Calculated properties

6-atom W cluster on bare hexagonal La2O3(0001), lowest form found, unreacted with the surface by HSE06+D3(BJ)//r²SCAN+rVV10 (remark: the same calculation in r2SCAN+rVV10 missed its lab check; rests on an intact structure that is metastable against reacting with the surface) -> energy gain per atom on clustering of isolated adatoms (positive if clustering is favourable) 3.03 eV, cluster binding energy per atom with respect to atoms in vacuum (> 0 if bound) 5.24 eV, fragmentation energy into adsorbed clusters of 4 and 2 atoms 4.68 eV
monoclinic HfO2, palladium replacing hafnium (Pd_Hf), charge -3, spin 1/2, about C1 symmetry, nucleus: Hf with 7 O at 1.95 to 2.29 Å, 3.67 Å from the atom with the most spin by PBEsol on HSE06 geometries -> N↑ − N↓ in the atom's Voronoi cell 0.011 electrons
(101) surface of α-cristobalite SiO2 with 4.9 Q³ silanols/nm², band of the Si-O stretch of OH bonded to Si (mixed with the bend of OH bonded to Si; motion of the slab's own bonds; 5 modes per cell) at the reacting site before the step O-SiMe3* + ZrCl4 → O-ZrCl3* + SiMe3Cl (earlier: SiMe3(NMe2) binds at O-H and loses NMe2 as HNMe2), 1.6 nm² cell by r²SCAN+rVV10 (remark: not checked against measurements) -> surface-normal component of the infrared intensity per cell 430 km/mol
corundum (Al2O3), hafnium replacing aluminum neighboring carbon replacing aluminum (Hf_Al–C_Al), charge +2 by r²SCAN -> ⟨q_Bader⟩ over 3 O atoms at 1.8 Å from the defect centre -1.52 e, ⟨q_Bader⟩ over 3 O atoms at 2.1 Å from the defect centre -1.37 e, ⟨q_Bader⟩ over 2 Al atoms at 3.2 Å from the defect centre 2.51 e, ⟨q_Bader⟩ over 3 O atoms at 3.3 Å from the defect centre -1.57 e, ⟨q_Bader⟩ over 3 Al atoms at 3.8 Å from the defect centre 2.51 e, ⟨q_Bader⟩ over 3 O atoms at 4.2 Å from the defect centre -1.67 e
reaction Al(EtCp)(CH3)2* → Al(EtCp)(CH3)* + CH3* on Al-terminated NiAl(100) by harmonic transition-state theory on rev-vdW-DF2 (remark: this method missed its lab check on barriers; an adsorbate's ring lies on the surface, and has nearly left its metal) -> base-10 logarithm of the forward reaction rate constant in s⁻¹ at 200 °C 8.3, base-10 logarithm of the forward reaction rate constant in s⁻¹ at 300 °C 9.1, base-10 logarithm of the forward reaction rate constant in s⁻¹ at 400 °C 9.7, log₁₀(k_−1/s⁻¹), reverse step, per site with θ = 1 for each reacting adsorbate, T = 300 °C 5.9
bare W(110), F atom (bonded to 3 W of the surface; one of 2 alike) of reacted SF4 (split into S (on W) and 4 × F (on W)), coverage 0.88 per nm² by r²SCAN+rVV10 (remark: other products may be lower) -> shortest F–W_surf bond distance 2.11 Å, longest F–W bond length to the surface 2.50 Å, height along the surface normal, measured from the adsorbate-free slab's topmost heavy atom 1.5 Å
MoCl5/SiH3N(CH3)2 thermal ALD of Mo5Si3 (MoCl5 dosed first) on Si-terminated Mo5Si3(110), doses: 10 Pa for 2 s then 100 Pa for 10 s, with 5 s purges by a mean-field microkinetic model on RPBE//rev-vdW-DF2 (worse than guessing on published processes) (remark: this model missed its lab check; some by-products' volatility is assumed; saturation is unsure, as dense layers rebuild the surface; no growth of Mo5Si3; that may be false, as this functional puts deposition too far uphill; the amount may depend on the film's assumed reach) -> net growth per cycle (GPC) of Mo at 300 °C 0.00 atoms/nm², net growth per cycle (GPC) of Si at 300 °C 0.00 atoms/nm², net growth per cycle (GPC) of Mo at 400 °C -0.062 atoms/nm², net growth per cycle (GPC) of Si at 400 °C -0.037 atoms/nm²
O-vacancy defect in an a-Ga-Zn-O film composition of Ga:Zn = 1:5 (atomic) by HSE06 (remark: a learned potential made the glass; not checked against measurements; the RPA puts such levels lower in energy) -> standard deviation over samples of the +2/0 occupancy level, each charge at its most stable site 0.18 eV